Computed values

non-crystalline Si₂₆.₃Na₁₄.₁O₅₉.₆; r²SCAN+rVV10 (remark: a learned potential made the glass; this method failed its lab check; its conductivities tend to be low); Allen-Feldman thermal conductivity (600 K): 0.948 W/(m K)